When the (001) surface plane of RhCo2 (space group Immm) (3.8 Å thin film) is calculated with PBEsol, the largest on-site spin moment is 1.944 μB.

When GdInN2 (space group R-3m) is calculated with PBE, the largest on-site spin moment is 6.754 μB.

We ran HSE03 on a sheet of H2FeO2 (space group P-3m1) (3 layers) and found that its largest on-site spin moment is 3.692 μB.

When K2MgNiF6 (space group P4/mmm) is calculated with optB86b-vdW+U, the largest on-site spin moment is 1.851 μB.

When a neutral W-on-Te antisite (next to 3 W) in MoWTe4 (space group P-6m2) (calculated in a cell of 24 atoms) is calculated with PBE, the largest on-site spin moment is 0.000 μB.

When a neutral Ge vacancy in GeSiN2O (space group Cm) (biaxial ε_∥ = -2.25%, (100) plane in the ordered lattice's basis, cell size 30 atoms) is calculated with PBEsol (remark: doubtful), the largest on-site spin moment is 0.600 μB.

We ran PBE on ilmenite-type MnSnO3 and found that its largest on-site spin moment is 4.052 μB.

When the (010) surface plane of CoNiF4 (space group Cmmm) (10.0 Å thin film) is calculated with r²SCAN+rVV10, the largest on-site spin moment is 2.792 μB.

We ran LDA on a sheet of CrSBr (space group Pmmn) (2 layers) and found that its largest on-site spin moment is 3.138 μB.

When NiO8ICl (space group R3) is calculated with r2SCAN, the largest on-site spin moment is 1.662 μB.

We ran HSE06 on the (11-20) surface plane of Cr2SbTe (space group P-6m2) (8.0 Å thin film) and found that its largest on-site spin moment is 3.869 μB.

We ran PBE on a neutral Ga-on-N antisite (site 1 of 3) in GaAl5N6 (space group P31m) (36-atom cell) (remark: doubtful) and found that its largest on-site spin moment is 0.541 μB.